Calculated properties

r²SCAN with HSE06 band edges predicts that a Ti interstitial (Ti_i) in MgO (at the chemical-potential limit giving the lowest formation energy, Δμ(Ti) = -0.07 eV (elemental reference)) (remark: a lower state may be missing; the guest may have taken a host atom's site; an unsure finite-size correction; not checked against measurements) has an E_f(q = +4, EF = E_VBM) of -4.83 eV.

r²SCAN+rVV10 with HSE06 band edges gives a Ni interstitial (Ni_i) in 2H-MoSe2 (space group P63/mmc) (at the chemical-potential limit giving the lowest formation energy, Δμ(Ni) = 0 eV (elemental reference)) (remark: a lower state may be missing; the defect may not keep this charge in a larger cell; not checked against measurements) an E_f(q = +2, EF = E_VBM) of 1.00 eV.

r²SCAN with HSE06 band edges predicts that a H interstitial (H_i) in ferroelectric LiNbO3 (at the chemical-potential limit giving the lowest formation energy, Δμ(H) = -0.71 eV (elemental reference)) (remark: a lower state may be missing; not checked against measurements) has an E_f(q = +1, EF = E_VBM) of -2.63 eV, an E_f(q = -1, EF = E_VBM) of 6.27 eV and a defect formation energy with EF halfway between the VBM and CBM of -0.11 eV.

r²SCAN with HSE06 band edges predicts that interstitial K in rhombohedral BaTiO3 (space group R3m) (in the growth that favours it most, with chemical potentials relative to the elements of 0 eV for K) (remark: a lower state may be missing; not checked against measurements) has an E_f(q = +1, EF = E_VBM) of 3.08 eV and a defect formation energy with EF halfway between the VBM and CBM of 5.05 eV.

r²SCAN with HSE06 band edges gives a F interstitial (F_i) in beta-MoSi2 (at the chemical-potential limit giving the lowest formation energy, Δμ(F) = -4.11 eV (elemental reference)) (remark: an unsure finite-size correction; a lower state may be missing; not checked against measurements) an E_f(q = +1, EF = E_VBM) of 6.17 eV, an E_f(q = 0, EF = E_VBM) of 6.39 eV, an E_f(q = -1, EF = E_VBM) of 6.59 eV and a defect formation energy with EF halfway between the VBM and CBM of 6.32 eV.

r²SCAN with HSE06 band edges gives H on N's site in ScAl7N8 (space group Cm) (an ordered alloy, on the 4b site with 3 Al + 1 Sc neighbours at a mean 1.91 Å, in the growth that favours it most, with chemical potentials relative to the elements of -0.71 eV for H and -3.05 eV for N) (remark: the host itself is unstable; the chemical potentials are unsure; an unsure finite-size correction; not checked against measurements) an E_f(q = -3, EF = E_VBM) of 17.65 eV.

r²SCAN with HSE06 band edges gives Ga replacing Ge (Ga_Ge) in alpha-quartz GeO2 (at the chemical-potential limit giving the lowest formation energy, Δμ(Ga) = -3.61 eV, Δμ(Ge) = -3.08 eV (elemental references)) (remark: not converged with the cell's size; not checked against measurements) an E_f(q = +3, EF = E_VBM) of -1.26 eV.

HSE06 predicts that a Cr interstitial (Cr_i) in MgAl2O4 spinel (chemical potentials referenced to the elemental phases) (remark: a lower state may be missing; a hybrid suits this metal reservoir poorly; not checked against measurements) has an E_f(q = 0, EF = E_VBM) of 8.42 eV and an E_f(q = -1, EF = E_VBM) of 15.38 eV.

r²SCAN with HSE06 band edges + a hydrogenic model with r²SCAN's band mass predicts that a C interstitial (C_i) in bixbyite In2O3 (at the chemical-potential limit giving the lowest formation energy, Δμ(C) = 0 eV (elemental reference)) (remark: a lower state may be missing; not checked against measurements) has an E_f(q = +1, EF = E_VBM) of 1.15 eV and an E_f(q = 0, EF = E_VBM) of 3.73 eV.

r²SCAN with HSE06 band edges predicts that Co replacing C (Co_C) in 4H-SiC (space group P63mc) (2a site, 4-fold coordinated by Si, average neighbour distance 1.89 Å, at the chemical potentials giving the lowest formation energy, μ_Co = -0.4 eV and μ_C = 0 eV referenced to the elements) (remark: an unsure finite-size correction; not checked against measurements) has an E_f(q = +3, EF = E_VBM) of 2.93 eV.

r²SCAN with HSE06 band edges predicts that B replacing O (B_O) in yttrium aluminum garnet (Y3Al5O12) (at the chemical-potential limit giving the lowest formation energy, Δμ(B) = -0.37 eV, Δμ(O) = -5.5 eV (elemental references)) (remark: not checked against measurements) has an E_f(q = +2, EF = E_VBM) of -3.33 eV, an E_f(q = 0, EF = E_VBM) of 5.44 eV, an E_f(q = -1, EF = E_VBM) of 10.05 eV and an E_f(q = -2, EF = E_VBM) of 15.62 eV.

r²SCAN with HSE06 band edges predicts that Na replacing Zn (Na_Zn) in ZnSe (at the chemical-potential limit giving the lowest formation energy, Δμ(Na) = -1.93 eV, Δμ(Zn) = -1.64 eV (elemental references)) (remark: not checked against measurements) has an E_f(q = +1, EF = E_VBM) of 2.08 eV, an E_f(q = -1, EF = E_VBM) of 1.81 eV and a defect formation energy with EF halfway between the VBM and CBM of 0.60 eV.

r²SCAN+rVV10 with HSE06 band edges predicts that Cr replacing Ga (Cr_Ga) in GaSb (at the chemical-potential limit giving the lowest formation energy, Δμ(Cr) = -0.08 eV, Δμ(Ga) = -0.19 eV (elemental references)) (remark: an unsure finite-size correction; a lower state may be missing; the defect may not keep this charge in a larger cell; not checked against measurements) has an E_f(q = +1, EF = E_VBM) of 1.81 eV.

r²SCAN with HSE06 band edges gives Nb on Al's site in alpha-Al2O3 (space group R-3c) (in the growth that favours it most, with chemical potentials relative to the elements of -0.73 eV for Nb and -2.53 eV for Al) (remark: not checked against measurements) an E_f(q = +2, EF = E_VBM) of -5.58 eV, an E_f(q = +1, EF = E_VBM) of -1.82 eV, an E_f(q = 0, EF = E_VBM) of 3.04 eV, an E_f(q = -1, EF = E_VBM) of 9.31 eV, an E_f(q = -2, EF = E_VBM) of 18.23 eV and a defect formation energy with EF halfway between the VBM and CBM of 2.24 eV.

r²SCAN+rVV10 with HSE06 band edges gives Br replacing Se (Br_Se) in wurtzite CdSe (at the chemical-potential limit giving the lowest formation energy, Δμ(Br) = -1.57 eV, Δμ(Se) = -1.45 eV (elemental references)) (remark: not checked against measurements) an E_f(q = +1, EF = E_VBM) of -1.06 eV and a defect formation energy with EF halfway between the VBM and CBM of -0.27 eV.

r²SCAN with HSE06 band edges gives Ta replacing Al (Ta_Al) in YAl3N4 (space group Cm) (ordered alloy structure, 2a position with 4 bonds to N averaging 1.95 Å in the host, growth conditions minimizing the defect formation energy, μ − μ(element) = -0.38 eV for Ta and -0.94 eV for Al) (remark: the host itself is unstable; the chemical potentials are unsure; not checked against measurements) an E_f(q = +2, EF = E_VBM) of -4.44 eV, an E_f(q = +1, EF = E_VBM) of -1.51 eV, an E_f(q = 0, EF = E_VBM) of 1.89 eV, an E_f(q = -1, EF = E_VBM) of 5.61 eV, an E_f(q = -2, EF = E_VBM) of 9.69 eV and a defect formation energy with EF halfway between the VBM and CBM of -0.73 eV.

r²SCAN+rVV10 with HSE06 band edges gives an Al interstitial (Al_i) in ZnTe (at the chemical-potential limit giving the lowest formation energy, Δμ(Al) = 0 eV (elemental reference)) (remark: a lower state may be missing; not checked against measurements) an E_f(q = -1, EF = E_VBM) of 5.74 eV.

r²SCAN with HSE06 band edges gives Ir on Al's site in wurtzite AlN (space group P63mc) (in the growth that favours it most, with chemical potentials relative to the elements of 0 eV for Ir and -2.23 eV for Al) (remark: not checked against measurements) an E_f(q = +2, EF = E_VBM) of 1.46 eV, an E_f(q = +1, EF = E_VBM) of 3.14 eV, an E_f(q = 0, EF = E_VBM) of 5.57 eV, an E_f(q = -1, EF = E_VBM) of 8.88 eV, an E_f(q = -2, EF = E_VBM) of 13.21 eV and a defect formation energy with EF halfway between the VBM and CBM of 5.57 eV.

r²SCAN with HSE06 band edges predicts that Zr replacing Sc (Zr_Sc) in bixbyite Sc2O3 (8a site, 6-fold coordinated by O, average neighbour distance 2.12 Å, at the chemical potentials giving the lowest formation energy, μ_Zr = -0.41 eV and μ_Sc = -1.53 eV referenced to the elements) (remark: not checked against measurements) has an E_f(q = +1, EF = E_VBM) of -4.18 eV, an E_f(q = -1, EF = E_VBM) of 5.84 eV and a defect formation energy with EF halfway between the VBM and CBM of -1.34 eV.

r²SCAN+rVV10 with HSE06 band edges predicts that interstitial C in In3AlAs4 (space group P-43m) (an ordered alloy, in the growth that favours it most, with chemical potentials relative to the elements of 0 eV for C) (remark: a lower state may be missing; not checked against measurements) has an E_f(q = +2, EF = E_VBM) of 3.77 eV, an E_f(q = +1, EF = E_VBM) of 3.90 eV, an E_f(q = 0, EF = E_VBM) of 4.53 eV, an E_f(q = -1, EF = E_VBM) of 5.70 eV, an E_f(q = -2, EF = E_VBM) of 7.53 eV and a defect formation energy with EF halfway between the VBM and CBM of 4.41 eV.

r²SCAN with HSE06 band edges gives interstitial Ta in alpha-Si3N4 (space group P31c) (in the growth that favours it most, with chemical potentials relative to the elements of -0.8 eV for Ta) (remark: a lower state may be missing; the defect may not keep this charge in a larger cell; an unsure finite-size correction; not checked against measurements) an E_f(q = +5, EF = E_VBM) of -1.06 eV.

r²SCAN with HSE06 band edges + a hydrogenic model with r²SCAN's band mass gives a H interstitial (H_i) in anatase TiO2 (at the chemical-potential limit giving the lowest formation energy, Δμ(H) = -0.71 eV (elemental reference)) (remark: not checked against measurements) an E_f(q = 0, EF = E_VBM) of 1.28 eV.

r²SCAN+rVV10 with HSE06 band edges predicts that P on B's site in h-BN (space group P63/mmc) (in the growth that favours it most, with chemical potentials relative to the elements of 0 eV for P and -1.77 eV for B) (remark: not checked against measurements) has an E_f(q = +1, EF = E_VBM) of 0.28 eV, an E_f(q = 0, EF = E_VBM) of 1.96 eV and a defect formation energy with EF halfway between the VBM and CBM of 1.96 eV.

r²SCAN+rVV10 with HSE06 band edges predicts that an O interstitial (O_i) in cristobalite-like GeSe2 (space group I-42d) (at the chemical-potential limit giving the lowest formation energy, Δμ(O) = -2.4 eV (elemental reference)) (remark: a lower state may be missing; the defect may not keep this charge in a larger cell; not checked against measurements) has an E_f(q = +3, EF = E_VBM) of 1.64 eV.

r²SCAN with HSE06 band edges predicts that P replacing O (P_O) in ceria (CeO2) (space group Fm-3m) (at the chemical-potential limit giving the lowest formation energy, Δμ(P) = -1.75 eV, Δμ(O) = -3.28 eV (elemental references)) (remark: an unsure finite-size correction; not checked against measurements) has an E_f(q = +7, EF = E_VBM) of -13.74 eV, an E_f(q = +5, EF = E_VBM) of -8.72 eV and a defect formation energy with EF halfway between the VBM and CBM of -1.05 eV.

r²SCAN with HSE06 band edges predicts that vanadium (V, which isn't a vacancy) on Zr's site in ZrO2 (space group P42/nmc) (in the growth that favours it most, with chemical potentials relative to the elements of -3.68 eV for V and -6.91 eV for Zr) (remark: not checked against measurements) has an E_f(q = +1, EF = E_VBM) of -2.33 eV, an E_f(q = 0, EF = E_VBM) of 0.68 eV, an E_f(q = -1, EF = E_VBM) of 3.80 eV, an E_f(q = -2, EF = E_VBM) of 8.71 eV and a defect formation energy with EF halfway between the VBM and CBM of 0.53 eV.

r²SCAN with HSE06 band edges gives Hf replacing Be (Hf_Be) in wurtzite BeO (at the chemical-potential limit giving the lowest formation energy, Δμ(Hf) = -0.06 eV, Δμ(Be) = -0.28 eV (elemental references)) (remark: not converged with the cell's size; an unsure finite-size correction; not checked against measurements) an E_f(q = +2, EF = E_VBM) of -4.76 eV, an E_f(q = -3, EF = E_VBM) of 32.87 eV, an E_f(q = -4, EF = E_VBM) of 41.60 eV and a defect formation energy with EF halfway between the VBM and CBM of 4.80 eV.

r²SCAN with HSE06 band edges gives Cu replacing Ti (Cu_Ti) in ordered PbZr0.5Ti0.5O3 (space group R3m) (at the chemical-potential limit giving the lowest formation energy, Δμ(Cu) = -0.47 eV, Δμ(Ti) = -8.05 eV (elemental references)) (remark: not checked against measurements) an E_f(q = -1, EF = E_VBM) of 2.89 eV, an E_f(q = -2, EF = E_VBM) of 4.37 eV, an E_f(q = -3, EF = E_VBM) of 6.92 eV and a defect formation energy with EF halfway between the VBM and CBM of 0.49 eV.

r²SCAN+rVV10 with HSE06 band edges gives Cl replacing Te (Cl_Te) in 2H-MoTe2 (at the chemical-potential limit giving the lowest formation energy, Δμ(Cl) = -1.7 eV, Δμ(Te) = -0.35 eV (elemental references)) (remark: not checked against measurements) an E_f(q = +1, EF = E_VBM) of 0.39 eV and a defect formation energy with EF halfway between the VBM and CBM of 0.99 eV.

r²SCAN with HSE06 band edges predicts that Mg replacing W (Mg_W) in WO3 (space group P21/c) (at the chemical-potential limit giving the lowest formation energy, Δμ(Mg) = -5.58 eV, Δμ(W) = -5.96 eV (elemental references)) (remark: not checked against measurements) has an E_f(q = +2, EF = E_VBM) of 3.98 eV, an E_f(q = +1, EF = E_VBM) of 4.20 eV, an E_f(q = 0, EF = E_VBM) of 5.65 eV, an E_f(q = -1, EF = E_VBM) of 6.94 eV, an E_f(q = -3, EF = E_VBM) of 10.51 eV and an E_f(q = -4, EF = E_VBM) of 11.97 eV.

r²SCAN with HSE06 band edges gives Nb replacing Si (Nb_Si) in zinc-blende Ge0.5Si0.5 (at the chemical-potential limit giving the lowest formation energy, Δμ(Nb) = -1.6 eV, Δμ(Si) = 0 eV (elemental references)) (remark: not checked against measurements) an E_f(q = +1, EF = E_VBM) of 4.31 eV, an E_f(q = 0, EF = E_VBM) of 4.42 eV, an E_f(q = -1, EF = E_VBM) of 4.92 eV and a defect formation energy with EF halfway between the VBM and CBM of 4.37 eV.

r²SCAN with HSE06 band edges gives C on O's site in cubic Y2O3 (space group Ia-3) (in the growth that favours it most, with chemical potentials relative to the elements of -0.22 eV for C and -5.88 eV for O) (remark: an unsure finite-size correction; not checked against measurements) an E_f(q = +4, EF = E_VBM) of -7.24 eV.